r2SCAN with HSE06 band edges gives Y-site Ga (GaY) in YAG (Y3Al5O12) (remark: a further charge may be stable) a highest stable charge q of 1 e and a minimum stable charge q_min of -2 e.